- GaN in the flat-layer P6_3/mmc-type hexagonal structure (planarity imposed), with Zn on 8.33% and Ge on 8.33% of cation sites, stress-free, one quasi-random Ga40Zn4Ge4N48 cell: r2SCAN+rVV10 volume per cation site 22.19 Å³, c/a ratio 1.422